First-principles data

gaseous TaF5(OH2) (name: aquapentafluorotantalum) was studied in binary-encounter-Bethe (BEB) theory on G0W0 levels//ωB97X-D3(BJ) (remark: not checked against measurements), where its total cross section for ionization by electron impact at 200 eV equals 11.0 Å², its total cross section for ionization by electron impact at 500 eV equals 7.28 Å² and its total cross section for ionization by electron impact at 1000 eV equals 4.64 Å².
gaseous SiH3(CF3) (name: (trifluoromethyl)silane) was studied in binary-encounter-Bethe (BEB) theory on G0W0 levels//ωB97X-D3(BJ) (remark: not checked against measurements), where its total cross section for ionization by electron impact at 200 eV equals 7.69 Å², its total cross section for ionization by electron impact at 500 eV equals 4.86 Å² and its total cross section for ionization by electron impact at 1000 eV equals 3.04 Å².
gaseous c-C4F8 (name: octafluorocyclobutane) was studied in binary-encounter-Bethe (BEB) theory on G0W0 levels//ωB97X-D3(BJ) (remark: not checked against measurements), where its total cross section for ionization by electron impact at 200 eV equals 13.7 Å², its total cross section for ionization by electron impact at 500 eV equals 9.18 Å² and its total cross section for ionization by electron impact at 1000 eV equals 5.88 Å².
gaseous GeF4(OH2) (name: aquatetrafluorogermanium) was studied in binary-encounter-Bethe (BEB) theory on G0W0 levels//ωB97X-D3(BJ) (remark: not checked against measurements), where its total cross section for ionization by electron impact at 200 eV equals 8.65 Å², its total cross section for ionization by electron impact at 500 eV equals 5.68 Å² and its total cross section for ionization by electron impact at 1000 eV equals 3.60 Å².